DFT results

## intermetallic TaPtNiCu in I$\bar{4}$m2, (100) slab, 3.8 Å thick layer
r2SCAN results
electron work function: 4.8 eV

## intermetallic Hf$_{5}$NbIn$_{2}$ in I4/mmm, (100) slab, 8.7 Å thick layer
PBEsol results
electron work function: 4.1 eV

## MgV$_{4}$AlC$_{2}$ (magnesium vanadium aluminum carbide) in P$\bar{6}$m2, (11$\bar{2}$0) slab, 5.8 Å thick layer
r2SCAN results
electron work function: 3.6 eV

## ZrTi$_{5}$C$_{6}$ (zirconium titanium carbide) in C2/m, (010) slab, 4.6 Å thick layer
r2SCAN results
electron work function: 4.1 eV

## La$_{6}$In$_{2}$Sb (lanthanum indium antimonide), (10-10) film, thickness ≈ 8 Å, indices referred to the ordered cell, Al substituted for the outermost In
vdW-DF3-opt2 results
electron work function: 3.3 eV

## Zr$_{4}$NiP (zirconium nickel phosphide) in P4/mcc, (101) slab, 4.1 Å thick layer
HSE06 results
electron work function: 3.5 eV

## intermetallic La$_{2}$PdNiCu in P2$_{1}$/m, (010) slab, 4.1 Å thick layer
HSE06 results
electron work function: 2.5 eV

## YScGa in P4/nmm, (100) surface, 10.6 Å film
LDA results
electron work function: 2.5 eV

## intermetallic EuPd$_{3}$, (111) film, ca. 7 Å thick, outermost europium exchanged for scandium
HSE06 results
electron work function: 4.4 eV

## Sr$_{2}$SnSb$_{2}$ (strontium tin antimonide) in P4/mbm, (100) slab, 16.4 Å thick layer
HSE06 results
remark: doubtful
electron work function: 3.1 eV

## intermetallic TiTa$_{2}$W$_{2}$Mo$_{4}$ in C2/m, (001) slab, 13.4 Å thick layer
r2SCAN results
electron work function: 4.7 eV

## intermetallic Ta$_{8}$Au in I4/mmm, (001) slab, 6.8 Å thick layer
mTASK results
electron work function: 3.3 eV

## intermetallic TaAu, (101) film, ≈12-Å-thick layer, film plane {111} in the underlying cubic frame
PBEsol results
electron work function: 4.7 eV

## LaNiCuSi$_{2}$ (lanthanum nickel copper silicide), (100) film, thickness ≈ 8 Å, indices referred to the ordered cell, Au substituted for the outermost Cu
r2SCAN results
electron work function: 3.9 eV

## AlB2-type hafnium diboride, (10$\bar{1}$1) slab, 14.9 Å thick layer
r²SCAN+SOC results
electron work function: 4.3 eV
expt.: HfB2 (P6/mmm): work function = 3.54 eV (extrapolated to 0 K from linear high-temperature dependence)

## Cu$_{3}$BiS$_{4}$ (copper bismuth sulfide) in Pmn2$_{1}$, (110) slab, 9.9 Å thick layer
PBEsol results
electron work function: 4.9 eV